Computed values

[SevenNet-0 (machine-learned potential)] vanadium molybdenum germanide (VMoGe₄) in Cmmm: lowest optical-branch frequency at the BZ center (negative for an imaginary mode) = -78.11 cm^-1